PBEsol run on pyrite-type silicon diarsenide (space group Pa-3, cubic) finished: bulk modulus = 91 GPa
r2SCAN run on Ga2PAs (space group P-4m2), on the lattice of Al2PAs finished: bulk modulus = 76 GPa